[r2SCAN meta-GGA] Hf4GaC2 [P63/mmc]: cell volume per atom = 16.2 Å³ per atom
[r²SCAN+rVV10] Sc3PbN [Pm-3m], no spin: cell volume per atom = 17.7 Å³ per atom